Calculations on V$_2$IrPd$_3$ (Pmm2, #25) with r²SCAN yield a C$_{11}$ of 361 GPa, a C$_{12}$ of 162 GPa, a C$_{13}$ of 92.2 GPa, a C$_{22}$ of 290 GPa, a C$_{23}$ of 197 GPa and a C$_{33}$ of 300 GPa.
Calculations on NiPtZn$_2$ (P4/mmm, #123) with r²SCAN yield a C$_{11}$ of 250 GPa, a C$_{12}$ of 133 GPa, a C$_{13}$ of 161 GPa, a C$_{33}$ of 225 GPa, a C$_{44}$ of 98.7 GPa and a C$_{66}$ of 94.1 GPa.